Q: What does PBEsol+SOC give for Ag1 Al1 Ga2 La1 (I-4m2)?
A: The N(E) within ~0.2 eV of EF is 0.257 states/eV per atom.

Task: estimate the HSE06 result for As2 Cs1 K2 Rb1 Zn1 (R3m) (remark: without LO-TO splitting).
Answer: highest Γ-point phonon frequency 322 cm⁻¹